Calculated properties

Crystal, Symmetry, Case, lab value, Method, Remark, Result
TmLu3Al8, R3m, -, -, DFT-r2SCAN, -, "minimum over directions of the r2SCAN phonon-limited resistivity ρ at 300 K 22.60 micro-ohm cm; resistivity anisotropy ρ_max/ρ_min (r2SCAN) 1.04; electrical resistivity due to phonon scattering at 77 K, calculated with Ziman's formula and the r2SCAN functional 3.00 micro-ohm cm; phonon-limited temperature coefficient of resistivity α (r2SCAN, 300 K) 0.380 % per K; τ_Drude (300 K, r2SCAN) 12.2 fs; r2SCAN plasma frequency 4.19 eV"
Zn2Be3Te5, P21, -, -, DD-r2SCANH with spin-orbit coupling, -, calculated bandgap 2.77 eV
LiCa7Mg16F48, P1, -, -, DFT-r2SCAN, the magnetic order is undecided, magnetic moment 0.01 μB/atom
orthorhombic Hg2Mg8K47I63, Pmm2, -, -, r2SCAN+rVV10, -, mean atomic volume 44.5 Å³ per atom
tetragonal AuCs2H2, I4/mmm, (105) surface, -, r2SCAN+rVV10, -, specific surface energy 0.18 J/m²
orthorhombic BiLiO3, Pnna, -, -, DFT-r2SCAN, -, shear modulus 46 GPa; Young's modulus of elasticity 117 GPa
Ga3RhO6, R-3, -, -, DFT-r2SCAN, -, bulk modulus B 235 GPa
Cu2Ga2Te3S, C2, -, -, r2SCAN+rVV10, -, bulk modulus B 64 GPa
orthorhombic NiMg2Tb, Cmcm, hydrogen interstitial, -, DFT-r2SCAN, 4f moments left out, binding energy for single-H insertion 0.49 eV; volume change on inserting one H atom 2.6 Å³; change in total cell magnetisation on addition of one hydrogen atom 0.00 Bohr magnetons
monoclinic Zr2Sc4SiN8, C2/m, helium interstitial, -, DFT-r2SCAN, -, binding energy for single-He insertion -0.60 eV; volume change on inserting one He atom 1.4 Å³; change in total cell magnetisation on addition of one helium atom 0.00 Bohr magnetons
rhombohedral WTi3Sc4N8, R-3m, -, -, DFT-r2SCAN, -, shear modulus 185 GPa; Young's modulus of elasticity 451 GPa
trigonal Mg3B14C6N8, P-3, -, -, r2SCANh, -, mean atomic volume 9.4 Å³ per atom
orthorhombic AgThRbPo3, Cmcm, -, -, r2SCAN+rVV10, -, E_form -0.94 eV/atom
hexagonal In, P-6m2, -, "In (tetragonal, I4/mmm): work function = 4.12 eV", "r2SCAN+rVV10, for its lowest face", -, γ_s 0.22 J/m²; work function Φ 4.01 eV
monoclinic PtCs2Te2, C2/m, -, -, r2SCAN+rVV10, -, E_compound − E_competing phases -50 meV per atom
hexagonal AgCa2AsSe, P-6m2, -, -, DFT-r2SCAN, -, calculated smallest direct gap 0.75 eV; calculated band gap in the presence of spin-orbit coupling 0.70 eV